Calculations on BaPbTi₂O₆ [Amm2] (in the BaPbSn₂O₆ lattice) with DFT-PBE yield an effective mass of electrons of 1.27 m0.